| formula | space group | case | functional | surface energy σ [J/m^2] |
|---|---|---|---|---|
| (010)-oriented orthorhombic Mn5Ga3 surface | Cmmm | - | DFT-r2SCAN | 1.4 |
| Ca2SnSe4 | Cmmm | (201) surface | r2SCAN+rVV10 | 0.4 |
| TbMgCo4 | F-43m | (111) surface | DFT-r2SCAN | 1.6 |
| (10-12)-oriented hexagonal Sr3CrN3 surface | P63/m | spin-paired calculation | DFT-r2SCAN | 0.8 |
| (310)-oriented tetragonal Li2CaSiSe4 surface | I-42m | - | r2SCAN+rVV10 | 0.6 |
| C14 ZrFe2 | P63/mmc | (11-20) surface | DFT-r2SCAN | 2.5 |
| CaB2C2 | I4/mcm | (101) surface | DFT-r2SCAN | 1.5 |
| SmPt2Si2 | P4/nmm | (201) surface | DFT-r2SCAN | 1.4 |
| (312)-oriented tetragonal ordered ZnSe0.8S0.2 surface | I-4 | - | r2SCAN+rVV10 | 0.6 |
| (11-20)-oriented β-calcium nitride surface | - | - | DFT-r2SCAN | 1.1 |
| (11-1)-oriented monoclinic Fe6GeB2 surface | C2/m | - | DFT-r2SCAN | 2.1 |
| (110)-oriented cubic IrSbTe surface | P213 | - | DFT-r2SCAN | 1.4 |